First-principles data

At the PET-MAD-S 1.6 (machine-learned potential) level, As2Cu3K2Rb [R-3m] shows an elastic tensor component C44 of 18.94 GPa, a Poisson's ratio (Voigt–Reuss–Hill average) of 0.281, a polycrystalline longitudinal elastic wave velocity vl of 3.354 km s⁻¹, a speed of sound (shear waves, polycrystal) of 1.850 km s⁻¹ and a Debye temperature (elastic) of 209.7 K.
At the SevenNet-0 (machine-learned potential) level, CdF6MgNa2 [R3] shows an elastic tensor component C44 of 24.46 GPa, a Poisson's ratio (Voigt–Reuss–Hill average) of 0.306, a polycrystalline longitudinal elastic wave velocity vl of 4.908 km s⁻¹, a speed of sound (shear waves, polycrystal) of 2.593 km s⁻¹ and a Debye temperature (elastic) of 360.1 K.
At the PET-OMat-S (machine-learned potential) level, Ga4MnNi5 [P4/mmm] shows an elastic tensor component C44 of 81.35 GPa and a Poisson's ratio (Voigt–Reuss–Hill average) of 0.386.
According to PET-OMAD-S (machine-learned potential), Ag2Au5Mg [I4/mmm] has an elastic tensor component C44 of 45.65 GPa, a Poisson's ratio (Voigt–Reuss–Hill average) of 0.370, a polycrystalline longitudinal elastic wave velocity vl of 3.430 km s⁻¹, a speed of sound (shear waves, polycrystal) of 1.558 km s⁻¹ and a Debye temperature (elastic) of 204.2 K.